Calculated properties

crystal & symmetry & system & method & remark & result \\
\hline
amorphous InZnO_x (In/Zn = 5/1) & - & O atom (bonded to 3 In; 3.56 Å from the defect) at an O vacancy (charge +2; the missing O was bonded to 4 In; nearest metals In at 2.3 Å, In at 2.7 Å, In at 2.7 Å, In at 2.8 Å and In at 3.4 Å) & HSE06 on r2SCAN geometries & such values missed their lab check; a learned potential made the glass & ¹⁷O C_Q 2.79 MHz \\
Cl-terminated Ge(111) (one Cl per top Ge atom) with 6.4 Cl per nm² additionally adsorbed & - & removal of one surface atom as GeCl2(g), lateral cell area of 1.25 nm² & HSE06//r2SCAN+rVV10 & not checked against measurements; a rebuilt layer, which a real surface needn't reach; an upper bound & E$_{rem}$, lowest value among the sites found, any ligands sourced from the surface 0.46 eV \\
Pca2₁ ZrO$_2$ with La on 6.25% and Ta on 6.25% of the cation sites & - & (001) thin film, in-plane biaxial strain -2%, one Zr$_{28}$La$_2$Ta$_2$O$_{64}$ quasirandom supercell, homogeneous ferroelectric switching with the path passing through the tetragonal polymorph & HSE06 on r2SCAN+rVV10 geometries & not checked against measurements & polarization reversal barrier 27.1 meV per formula unit \\
the reaction Hf(CH3O)(CH3)* → Hf(CH3)* + CH3O* on Hf/N-terminated HfN(100) & - & - & RPBE//rev-vdW-DF2 & this method puts whole depositions too far uphill & energy change of the surface reaction, each species adsorbed on its own 0.91 eV \\
amorphous In-Ga-Zn oxide (In:Ga:Zn = 3:1:1) & - & O atom (neighbours Zn at 1.88 Å (which has 4 O), Zn at 1.97 Å (4 O), In at 2.09 Å (5 O)), defect-free, quenched sample 6, 1 eV broadening, energy scale calibrated to ZnO's measured peak & LAK with a full core hole on r2SCAN geometries & not checked against measurements; a learned potential made the glass & oxygen K-edge photoabsorption cross section at peak 1 of 3 0.65 Mb; X-ray absorption cross-section σ at the 2nd of 3 O K-edge peaks 0.86 Mb; O K-edge absorption cross section at the 3rd of 3 peaks 0.61 Mb \\
amorphous InZnO_x (In/Zn = 1/2) & - & O atom (bonded to 1 In and 3 Zn at 1.97 to 2.16 Å) (the lower in coupling of 2 such), defect-free quenched configuration #4 & r2SCAN with semicore states & such values missed their lab check; a learned potential made the glass & ¹⁷O C_Q -2.54 MHz \\
monoclinic hafnium dioxide & - & defect pair of W incorporated on the Hf sublattice and an O self-interstitial, charge +1, spin 1/2, about C1 symmetry, nucleus: O with 2 O at 2.03 to 2.25 Å and 3 Hf at 2.11 to 2.36 Å, part of the defect and with the most spin & DFT-HSE06 & this charge is never the stable one & smallest-magnitude principal value of the ¹⁷O hyperfine tensor 35.3 MHz; ¹⁷O HFC principal value A$_{ii}$ (second largest in magnitude) 35.9 MHz; ¹⁷O HFC principal value A$_{ii}$ (greatest in magnitude) -249 MHz; core contribution to the ¹⁷O Fermi contact term 82.8 MHz \\
MgO & Fm-3m & Sc on Mg's site next to a vacancy of O, in its lowest form at each charge & DFT-r2SCAN & the pair may not be bound; not checked against measurements & E(+2/+1) - E$_{VBM}$ 2.48 eV; pressure coefficient of the (+2/+1) transition level relative to the valence band maximum -15 meV/GPa; rate of change with pressure of E$_C$ − E$_T$ for the (+2/+1) level 76 meV/GPa \\
amorphous InZnO_x (In/Zn = 1/1) & - & O atom (bonded to 3 In and 1 Zn; 3.03 Å from the defect) at an O vacancy with one H 4.6 Å away (charge -1; as H on metal; the missing O was bonded to 3 In and 1 Zn; the metals nearest to the vacant site are In at 1.7 Å, In at 2.3 Å, In at 2.5 Å, In at 2.5 Å and Zn at 3.5 Å) & LAK on r2SCAN geometries & such values missed their lab check; a learned potential made the glass; it may ionize in a larger cell; metals trap two of the electrons, and in HSE06 such forms are almost never as stable as charge +1 & ¹⁷O C_Q 3.87 MHz \\
TaN (tantalum mononitride) & P$\bar{6}$2m, #189 & vacancy-mediated migration of Na, substitutional on the Ta site, paired with V_Ta & RPBE on r2SCAN geometries & the same calculation in r2SCAN missed its lab check; may not be converged with the cell's size & Q at fixed vacancy concentration 4.23 eV \\
SiO$_2$ on Si$_{0.5}$Ge$_{0.5}$(001) pseudomorphic to Si & - & Si dangling bond (backed by two Si and one Ge, a centre of the Pb family) with added H near the interface, 0.9 Å deep in Si$_{0.5}$Ge$_{0.5}$, measured from interface 1 & DFT-HSE06 & one site in one model; shallow levels aren't counted; a lower structure may be missing & charge state stable throughout the band gap of Si$_{0.5}$Ge$_{0.5}$ 0.00 e \\
N2 adsorbed on Ir(111) precovered with 9.7 O per nm² & - & 1.03 nm² cell & rev-vdW-DF2 & this method missed its lab check on clean surfaces; the search may have missed a lower arrangement of the layer & adsorption energy, with more negative values meaning stronger binding -0.13 eV \\
bare zinc-blende ZnS(110) & - & Mo atom (bonded to 2 O and 2 Cl, and to S of the surface) of intact adsorbed MoO2Cl2, adsorbed at a surface density of 0.82 × 10¹⁴ per cm² & r2SCAN on r2SCAN+rVV10 geometries & - & Mo Bader charge (ground state) 2.43 e \\
polar orthorhombic ZrO$_2$ (S.G. 29, Pca21), 3.12% O site vacancies, uncompensated & - & constrained to polar-phase (111) (ε$_{biaxial}$ = -2%), own most stable orientation, Zr$_{32}$O$_{62}$ per cell & HSE06 on r2SCAN+rVV10 geometries & not checked against measurements & theoretical energy band gap (counting any defect levels) 2.29 eV \\
dried amorphous SiO$_2$ surface with strained, exposed Si and a free OH density of 1.4 nm⁻² & - & C atom (bonded to 3 H and C; one of 4 alike) of intact adsorbed Si(OEt)4, adsorbed at a surface density of 0.69 × 10¹⁴ per cm² & r2SCAN+rVV10 & one small patch, and a learned potential made the glass; the surface is metastable, as it has a lower form; at best metastable, as a reacted form is lower & d(C–H) 1.09 Å; interatomic distance between bonded C atoms 1.51 Å; height z (z = 0 at the top heavy atom of the adsorbate-free surface) 2.3 Å \\
bare (110)-oriented copper surface & - & ordered monolayer of the phosphonic acid C18H39O3P (R-PO(OH)2 → RPO3H* + ½ H2, R = octadecyl), 3.19 molecules/nm², 2 per cell & optB88-vdW on rev-vdW-DF2 geometries & this kind of calculation missed its lab check; such changes were mostly too negative; noisy by about 0.05 eV; a thicker slab binds a little more weakly & work function difference (coated minus uncoated) -1.04 eV \\